First-principles data

According to r²SCAN, CaIr3Si2 [#74] has a mass density of 11.59 g/cm3, an energy above the convex hull of competing phases of 27 meV/atom, a cohesive energy of the solid of 6.35 eV atom⁻¹ and a Fermi-level density of states of 0.30 per eV per atom.
At the r²SCAN level, SrAg2GeS4 [#40] shows a mass density of 4.66 g/cm3, an energy above the convex hull of competing phases of -20 meV/atom and a cohesive energy of the solid of 3.79 eV atom⁻¹. Experimentally, SrAg2GeS4 (tetragonal, I-42m) has a density of 4.688 g/cm³ (calculated from X-ray cell).